compound, case, functional, remark, "core-level O 1s binding-energy shift (relative to its element's mean in the defect-free film, mean over 24 sites) [eV]", "core-level O 1s binding-energy shift (relative to its element's mean in the defect-free film, lowest of 24 sites) [eV]", "core-level O 1s binding-energy shift (relative to its element's mean in the defect-free film, highest of 24 sites) [eV]", "core-level O 1s binding-energy shift (relative to its element's mean in the defect-free film, mean over the 3 sites where it's bonded to 2 In and 1 Ga) [eV]", "core-level O 1s binding-energy shift (relative to its element's mean in the defect-free film, mean over the 6 sites where it's bonded to 1 In, 1 Ga and 1 Zn) [eV]", "core-level O 1s binding-energy shift (relative to its element's mean in the defect-free film, mean over the 3 sites where it's bonded to 1 In, 1 Ga and 2 Zn) [eV]"
amorphous InGaZnO4 with a low mass density of 5.53 g cm⁻³, O atom (of those within 4 Å) whose 1s level changes most at an O vacancy holding one H (charge -1; with two electrons trapped on metals), LAK ΔSCF on r²SCAN geometries, "not checked against measurements; a learned potential made the glass; without the cell's charged background, about 0.2 eV higher per unit of positive charge; some sites may ionize in a larger cell; some sites aren't minima in HSE06; some sites include a lasting rearrangement of the glass; most sites are probably less stable than at charge +1", -0.27, -1.28, 0.92, -0.35, -0.57, -0.17